a mean-field microkinetic model on r2SCAN+rVV10//rev-vdW-DF2 (worse than guessing on published processes) gives the thermal ALD process for CoSi$_2$ with Co$_2$(CO)$_8$ as the first precursor and SiH$_3$Cl as the second reactant on Co- and Si-co-terminated CoSi$_2$(110) (doses: 10 Pa for 2 s then 100 Pa for 10 s, with 5 s purges) (remark: this model missed its lab check; growth from the precursor alone may be false; the model has no sink for the precursor's carbon, so any that stays limits growth; some by-products' volatility is assumed; saturation is unsure, as dense layers rebuild the surface; unlimited, CVD-like growth from an endless supply of gas, off the film's composition, with solid C favoured) a net Co gain per ALD cycle at a substrate temperature of 200 °C of 0.82 atoms/nm² and a net Si gain per ALD cycle at a substrate temperature of 200 °C of 0.00 atoms/nm².